Q: What does PBE+D3 give for SbO2 in P42/mnm?
A: The energy of formation is -1.27 eV/atom.
Experimentally, Sb2O4 (phase not stated) has a formation enthalpy of -213 kcal/mol (298 K).

Task: estimate the DFT (PBEsol) result for tetragonal ordered Sr$_{0.5}$Ca$_{0.5}$F$_{2}$ in P4/mmm, tetragonal.
Answer: volume 14.6 Å³/atom